GGA-PBE predicts that RuCo2PtSi8 (R3m) has an atomic volume of 14.2 A^3/atom.

EAM (force field) gives Fe2Co2PtNi (Amm2) ((001) in-plane biaxial strain of -2%) an atomic volume of 11.4 A^3/atom.